Simulation summary

| Compound | Space group | Case | Theory | Result |
|---|---|---|---|---|
| CsTiSSe | Pmm2 | - | DFT-LDA | D(E) averaged from about 0.2 eV below to about 0.2 eV above EF 0.815 states/eV per atom; avg. Fermi velocity vF 1.445 10⁵ m/s; spin polarisation near the Fermi level 60.93 %; largest single-site spin moment (m_max) 0.614 μ_B |
| trigonal CdZnTe₂ | P3m1, no. 156 | at 6 GPa | GGA-PBE | cell volume per atom 29 Å3/atom |
| tetragonal InAlNSb | P-4m2, no. 115 | - | r²SCAN | minimum optical phonon frequency ω_min at the Γ point (imaginary modes negative) 35.39 cm⁻¹ |
| orthorhombic CoAuAg₂ | Pmm2, no. 25 | opposite spins on successive (001) layers | GGA-PBEsol | net magnetization 0.0 μ_B/atom |